Computed values

| Crystal | Symmetry | Case | Functional | Remark | Result |
|---|---|---|---|---|---|
| 2H-MoS2 (space group P63/mmc) with V replacing 2% of the Mo atoms (3.7×10²⁰ cm⁻³) | - | layered crystal in bulk form, neutral dopant superlattice, r2SCAN+rVV10 cell parameters of the undoped host, SOC excluded | LAK on r2SCAN+rVV10 geometries | not checked against measurements | doped-to-undoped band velocity ratio at the Fermi surface, corrected for supercell band folding 0.97; fraction of spectral weight remaining in the unfolded band at the Fermi surface (FS) 86 %; proportion of the band's wavefunction weight on V sites at E = E_F 6.5 %; replaced-atom character of the undoped band at the Fermi surface 1.4 % |
| interstitial H in amorphous Ga-Zn oxide (Ga:Zn = 1:5) | - | charge -1, with H bonded to Zn at 1.69 Å, Ga at 1.78 Å, Zn at 2.24 Å, and 2.51 Å from the nearest O | DFT-r2SCAN | a learned potential made the glass; this method's wavenumbers just missed their lab check | maximum harmonic vibrational wavenumber of H 1491 cm^-1; Bader charge of the hydrogen atom -0.47 e |
| gaseous AlH(NEt2) | - | name: (diethylamido)hydridoaluminium | ωB97M-V without VV10//ωB97X-D3(BJ) | not checked against measurements | orientationally averaged static electronic polarizability 14.7 Å^3 |
| hydroxylated rutile SnO2(110), with 4.7 terminal OH and 4.7 bridging OH per nm² | - | reaction OH* + BuSH → SBu* + H2O (BuSH = butanethiol), surface cell area 1.29 nm², p = 10 Pa | transition-state theory on rev-vdW-DF2//r2SCAN+rVV10 | this method missed its lab check on sticking probabilities; sensitive to the slab's thickness | log₁₀ of the net reaction rate per surface site (s⁻¹) at 150 °C, side reactions ignored -8.8; log₁₀ of the net reaction rate per surface site (s⁻¹) at 250 °C, side reactions ignored -7.4; log₁₀ of the net reaction rate per surface site (s⁻¹) at 350 °C, side reactions ignored -6.5; log₁₀ of the net reaction rate per surface site (s⁻¹) at 450 °C, side reactions ignored -5.8 |
| underdense amorphous InGaZnO4 of density 5.24 g/cm³ | - | Zn atom (bonded to 4 O; 3.34 Å from the defect) at an O vacancy holding one H (charge +1; as H on metal; the missing O was bonded to 1 In, 2 Ga and 1 Zn; nearest metals Ga at 2.0 Å, Ga at 2.0 Å, Zn at 2.1 Å, In at 2.4 Å and Zn at 3.7 Å) | LAK on r2SCAN geometries | such values missed their lab check; a learned potential made the glass; the structure isn't a minimum in HSE06 | QCC C_Q for Zn-67 -24.0 MHz |
| CH3-functionalized α-cristobalite SiO2(101) with 4.9 Si–CH3 sites/nm² | - | F atom (in C4F6; bonded to C; F-C 1.31 Å; one of 3 alike) of reacted hexafluorobutadiene (turned into C5H3F6 (with CH3 from the slab, on Si)), adsorbed at an areal density of 0.61/nm² | r2SCAN+rVV10 | other products may be lower | height above the topmost non-hydrogen atom of the adsorbate-free surface 1.3 angstrom |
| gaseous TeO2Br2 | - | name: dibromodioxotellurium | ωB97X-D3(BJ) | - | ZPE 0.204 eV; lowest harmonic wavenumber ν̃_min 87 cm^-1; largest harmonic wavenumber 938 cm^-1 |
| β-Si3N4(0001) surface with 6.0 NH2 and 6.0 NH groups per nm² | - | Si atom (in ClHSi; bonded to H and Cl, and to N of the surface) of the adsorbed product of the step N-SiH2Cl* + H → N-SiHCl* + H2 (earlier: SiH2Cl2 binds at N-H and loses Cl as HCl), adsorbed at an areal density of 0.67/nm² | HSE06 ΔSCF on r2SCAN+rVV10 geometries | its lab check passed, but had no case like this; the product may have lower forms; less sure, as electrons probably drifted into a level that the hole pulls down | Si 2p3/2 binding energy (referenced to the vacuum level of the adsorbate-free surface, calibrated to one measured line) 105.69 eV; Si 2p3/2 core-level shift with respect to the substrate line 1.01 eV |
| Pca2₁ HfO2 with 18.8% Dy on cation sites, compensated by vacancies on 4.69% of O sites | - | stress-free, Hf26Dy6O61 SQS supercell, one configuration | DFT-HSE06 | not checked against measurements; the polar phase is strongly distorted; 4f levels left out | calculated bandgap energy (counting any defect levels) 5.52 eV |
| zinc-blende GeSi | F-43m | Y at the Si position, ordered compound, not a random alloy, M_tot(q = +1) = 0 μB, M_tot(q = 0) = 1 μB | HISS | one vibration describes it poorly; from an extrapolated curve; such values missed their lab check | HR factor, q = +1, starting at the q = 0 geometry 47 |
| Ta(NtBu)(NEt2)3 adsorbed on hydroxylated monoclinic HfO2(-111), with 2.3 terminal OH, 2.3 bridging OH and 2.3 H2O per nm² | - | adsorbed without dissociation, 0.57/nm² | r2SCAN+rVV10 | - | net Bader charge of the adsorbate 0.10 e; adsorption-induced vacuum level shift -0.32 eV |
| lone titanium atom on a free-standing one-layer h-BN membrane with a 21.8° pentagon/heptagon tilt grain boundary of the N-N bonded type | - | - | rev-vdW-DF2 on r2SCAN+rVV10 geometries | not checked against measurements; a lower path may be missing; a trap on the path costs more to leave; from below, a trap on the path costs more to leave; the highest hop lies on one face, not in the crossing | crossing barrier from the upper face to the lower face, with the landed adatom as initial state 0.75 eV; crossing barrier from the lower face to the upper face, with the landed adatom as initial state 0.78 eV |